formula, space group, case, theory, remark, result, expt.
(110) zircon VLuO4 surface, -, 7.5 Å thick film, BLYP, -, ionization energy 7.17 eV, -
(001) MnP-type NiSi surface, Pnma, 11.2 Å thick film, MACE-MPA-0 (machine-learned potential), -, surface energy σ 1.89 J/m2, -
(11-20) CuPt-ordered AlGaAs2 surface, -, 8.1 Å thick film, PBE+D3(BJ), doubtful: it includes the strain energy of another functional's geometry, surface energy σ 0.92 J/m2, -
Ca2SrF6, I4/mmm, -, DFT (LDA), doubtful: it includes the strain energy of another functional's geometry, ΔHf -4.22 eV/atom, -
NbVO5, P2/m, -, DFT-r2SCAN, -, electron effective mass 1.43 mₑ, -
Al3ScO6, R3, "point defect Co_Sc, sublattice concentration 1/4", DFT-r2SCAN, -, calculated HOMO-LUMO energy gap ΔEHL 2.553 eV, -
(110) rock-salt InN surface, -, 16.5 Å thick film, PBE+D4, -, density of states within about 0.2 eV of the Fermi energy 0.107 states/eV per atom, -
α-MgH2, -, -, DFT-r2SCAN, -, lattice parameter a 4.472 angstrom; cell length c 2.989 angstrom, "a = 4.501, c = 3.01 Å (α, rutile)"
PdCo2, Immm, "point defect Ni_Co, with 25% nickel", DFT-PBE, -, density of states within about 0.4 eV of the Fermi energy 1.028 states/eV per atom; spin polarization near EF -67.35 %; total magnetization of the cell 6.688 Bohr magnetons; maximum site-projected spin moment 1.891 Bohr magnetons, -
MoW2S4Se2, Cm, -, MACE-MPA-0+D3(BJ) (machine-learned potential), -, minimum optical phonon frequency ω_min at the Γ point (imaginary modes negative) 88.65 cm⁻¹, -
beta-AuSe, -, "point defect Cl_Se, sublattice concentration 1/18", MACE-MPA-0 (machine-learned potential), doubtful: it includes the strain energy of another functional's geometry, ΔE_sub 0.01 eV, -
NaAg2SbS4, I-42m, "neutral Na vacancy, 32-atom cell", DFT-PBE, -, mean radial shift ⟨Δr⟩ of the defect's first neighbours (negative if inward) -0.112 angstrom; greatest distance moved by any host atom 0.126 angstrom, -
Ge3Si5, R3m, "neutral point defect Si_Ge (site 1 of 3), 32-atom host supercell", DFT-PBEsol, -, mean radial shift ⟨Δr⟩ of the defect's first neighbours (negative if inward) -0.033 angstrom; greatest distance moved by any host atom 0.039 angstrom, -
(001) FeB surface, Cmcm, 5.9 Å thick film, DFT-PBE, -, work function Φ 4.96 eV, FeB (Pnma): work function = 3.6 eV
PdCo, R-3m, -, DFT-PBEsol, -, magnetization M 1.07 Bohr magnetons per atom, PdCo (phase not stated): saturation moment per atom = 1.16 μB
WNb2CN2, P3m1, "neutral point defect N_C, 24-atom host supercell", DFT-PBEsol, -, mean radial shift ⟨Δr⟩ of the defect's first neighbours (negative if inward) 0.002 angstrom; greatest distance moved by any host atom 0.010 angstrom, -
BiSbSe2Te, R3m, -, r²SCAN+D3(BJ), -, volume per atom 29.8 Å³/atom, -
AuLaGe, P6_3mc, "neutral point defect V_La, supercell size: 24 atoms, reference: pure elements", DFT-PBE, -, defect formation energy 4.03 eV, -
Mo3Se2S4, P1, -, SevenNet-l3i5+D3(BJ) (machine-learned potential), -, volume per atom 18.2 Å³/atom, -
BiTlTe2, -, "(11-20) thin film, t ≈ 11 Å, outermost Bi atoms replaced with Lu", DFT-PBE, -, ionization energy 4.29 eV, -
GaInPSb, P3m1, -, DFT-PBE, -, density of states within about 0.4 eV of the Fermi energy 0.177 states/eV per atom, -
SnSTe, P3m1, "freestanding sheet, 1L", DFT (LDA), doubtful, work function Φ 5.68 eV, -
BiCuOTe, P4/nmm, "neutral point defect Cu_Te, supercell size: 32 atoms, reference: pure elements", DFT-PBE, doubtful: it includes the strain energy of another functional's geometry, defect formation energy 1.84 eV, -
W2Mo, P-3m1, "(10-10) surface, 7.7 Å film", DFT-PBE, doubtful: it includes the strain energy of another functional's geometry, surface energy σ 3.66 J/m2, -